Simulation summary

1. isolated Sn adatom at the B-type step (triangular microfacet) on Au(111): transition-state theory on PBEsol with r2SCAN+rVV10's prefactor (remark: the same calculation in r2SCAN+rVV10 missed its lab check on barriers) rate per path of hopping on the terrace (25 °C) 2.8e+10 s⁻¹, rate per path of hopping on the terrace (100 °C) 6.5e+10 s⁻¹
2. isolated Cu adatom at the A-type step (square microfacet) of Zn(0001): transition-state theory on PBEsol with r2SCAN+rVV10's prefactor (remark: the same calculation in r2SCAN+rVV10 missed its lab check on barriers; the adatom is metastable, as it's lower once it enters or rearranges the surface; only a scale, as the barrier is under 3 kT) rate per path of hopping on the terrace (25 °C) 2.5e+11 s⁻¹, rate per path of hopping on the terrace (100 °C) 3.9e+11 s⁻¹, rate per path of hopping on the terrace (250 °C) 6.5e+11 s⁻¹, rate per path of hopping on the terrace (400 °C) 8.7e+11 s⁻¹
3. a single Sn adatom at a close-packed step of fcc Co(100): transition-state theory on RPBE (remark: the same calculation in r2SCAN+rVV10 missed its lab check on barriers) rate per path of hopping on the terrace (25 °C) 1.5e+06 s⁻¹, rate per path of hopping on the terrace (100 °C) 2.5e+07 s⁻¹, rate per path of hopping on the terrace (250 °C) 6.4e+08 s⁻¹, rate per path of hopping on the terrace (400 °C) 3.8e+09 s⁻¹
4. isolated Fe adatom at the A-type step (square microfacet) of Pd(111): transition-state theory on RPBE with PBEsol's prefactor (remark: the same calculation in r2SCAN+rVV10 missed its lab check on barriers; the adatom is metastable, as it's lower once it enters or rearranges the surface; the slab's magnetism may be an artefact) rate per path of hopping on the terrace (25 °C) 3.8e+10 s⁻¹, rate per path of hopping on the terrace (100 °C) 9.2e+10 s⁻¹